DFT results

Calculations on Zr3NbGa2N2 (P3m1) (on the lattice of Ti3NbGa2N2) with BEEF-vdW yield a D(E) averaged from about 0.2 eV below to about 0.2 eV above E_F of 0.420 states/eV per atom.
With rSCAN, we obtain for VCu3 (#225) a D(E) averaged from about 0.2 eV below to about 0.2 eV above E_F of 0.529 states/eV per atom and a mean Fermi speed of 2.937 10⁵ m/s.